First-principles data

Sr$_{3}$ZnIn (space group No. 63)
functional: r²SCAN
compression modulus: 22 GPa

KAmO4 (space group C2/c)
functional: r2SCAN shifted to the HSE06 gap
theoretical onset energy in excess of the band gap E$_{g}$: 0.00 eV
direct optical absorption onset E$_{onset}$ at 10 μm⁻¹: 1.47 eV
α$_{dir}$(589 nm): 9.5 per μm
ideal solar cell efficiency η (thickness L = 0.5 μm, direct absorption): 32.9 %

Fr$_{2}$LiAlP$_{2}$ (space group No. 72)
functional: r2SCAN+rVV10 shifted to the HSE06 gap
n (E ∥ a, λ = 589 nm): 3.03
RI at 589 nm (along b): 2.89
refractive index n in the crystallographic c direction at λ = 589 nm: 3.06

Na$_{5}$B$_{2}$P$_{3}$O$_{13}$ (space group No. 4)
functional: r²SCAN
mass density: 2.71 g/cm3
measured: density 2.68 g/cm³

Cu$_{3}$FeCmTi$_{3}$O$_{12}$ (space group No. 148)
functional: r2SCAN+U
effective mass of electrons: 1.50 m_0

MgCuIn (space group No. 189)
functional: r²SCAN
maximum ρλ over the transport axes: 14.2 ×10⁻¹⁶ Ω m²

Ga4SnBi (space group F-43m)
functional: r²SCAN
V$_{zz}$(Ga): -2.42 ×10²¹ V/m²
η of the EFG at Ga: 0.00
Ga quadrupolar coupling magnitude: 10.0 MHz
Ga NQR frequency ν$_{NQR}$ (highest line): 5.01 MHz
V$_{zz}$(Sn): 0.00 ×10²¹ V/m²
V$_{zz}$(Bi): 0.00 ×10²¹ V/m²

CuIn$_{2}$AsS$_{2}$ (space group No. 119)
functional: r²SCAN
Bader volume averaged over Cu sites: 14.8 Å3
Bader volume averaged over In sites: 20.8 Å3
Bader volume averaged over As sites: 31.4 Å3
Bader volume averaged over S sites: 26.7 Å3

PtSe$_{2}$Br$_{2}$ (space group No. 12)
functional: r2SCAN+rVV10
avg. Bader charge (Pt): 0.31 e
avg. Bader charge (Se): 0.14 e
avg. Bader charge (Br): -0.29 e

Cr$_{2}$SeS$_{2}$ (space group No. 71)
functional: r²SCAN
formation energy: -0.88 eV atom⁻¹

C$_{12}$H$_{6}$Br$_{2}$Cu$_{2}$FeN$_{8}$ (space group No. 15)
functional: r2SCAN+rVV10
conduction-band density-of-states effective mass: 3.7 m_0
effective density of states for electrons at T = 300 K: 1.8e+20 cm⁻³
energy distance from the lowest conduction band to the next: 0.00 eV
hole effective mass m$_{p}$*: 3.7 m_0
hole DOS effective mass: 4.9 m_0
N$_{V}$ (300 K): 2.7e+20 cm⁻³

La$_{6}$Pt$_{3}$Ag (space group No. 11)
functional: r²SCAN
5d-projected electron count per La site in the occupied bands: 2.1
E$_{F}$-referenced center of mass of the occupied La 5d partial DOS: -2.12 eV
4f-projected electron count per La site in the occupied bands: 0.2
E$_{F}$-referenced center of mass of the occupied La 4f partial DOS: -2.45 eV
5d-projected electron count per Pt site in the occupied bands: 8.8
E$_{F}$-referenced center of mass of the occupied Pt 5d partial DOS: -3.93 eV

NbVCo (space group Imma)
functional: r²SCAN
Bader volume averaged over Nb sites: 15.3 Å3
Bader volume averaged over V sites: 11.4 Å3
Bader volume averaged over Co sites: 14.6 Å3

C$_{8}$H$_{17}$N$_{5}$O$_{5}$Zn (space group No. 5)
functional: r2SCAN+rVV10
volume: 8.3 Å³/atom

LaNiAuGe$_{2}$ (space group No. 129)
functional: r²SCAN
formation energy: -0.72 eV atom⁻¹

Sr$_{8}$In$_{2}$Ga (space group No. 12)
functional: r²SCAN
local magnetic moment on In: -0.05 μB
local magnetic moment on Ga: -0.20 μB

AgCuBr$_{2}$ (space group No. 8)
functional: r2SCAN+rVV10
hole DOS effective mass: 3.1 m_0
N$_{V}$ (300 K): 1.3e+20 cm⁻³
VB1–VB2 splitting: 0.44 eV

La$_{4}$GeSb$_{2}$Se (space group No. 10)
functional: r2SCAN+rVV10
Re ε$_{r}$ at 633 nm wavelength: 6.2
imaginary dielectric function ε$_{2}$(633 nm): 8.3

Hg$_{2}$Mn$_{3}$O$_{8}$ (space group No. 12)
functional: r2SCAN+U
modulus of the Mn atomic spin moment with SO coupling: 2.64 μB

CsRbPd$_{2}$O$_{4}$ (space group No. 38)
functional: r²SCAN
Bader volume averaged over Cs sites: 36.2 Å3
Bader volume averaged over Rb sites: 28.3 Å3
Bader volume averaged over Pd sites: 21.0 Å3
Bader volume averaged over O sites: 16.1 Å3

Pd$_{2}$Pt$_{6}$Zn (space group No. 136)
functional: r²SCAN
DOS at E$_{F}$: 0.93 per eV per atom

Zr$_{2}$ZnAl (space group No. 139)
functional: r²SCAN
d$_{NN}$(Zr–Al): 2.95 Å
d$_{NN}$(Zr–Zn): 2.95 Å

Hf3AuIn2 (space group P4/mmm)
functional: r²SCAN
DOS at E$_{F}$: 0.55 per eV per atom

Mg3MnTe4 (space group Pmn21)
functional: r2SCAN+rVV10
elastic stiffness constant C$_{11}$: 57.1 GPa
elastic stiffness constant C$_{12}$: 33.1 GPa
elastic stiffness constant C$_{13}$: 28.2 GPa
elastic stiffness constant C$_{22}$: 57.1 GPa
elastic stiffness constant C$_{23}$: 28.1 GPa
elastic stiffness constant C$_{33}$: 63.7 GPa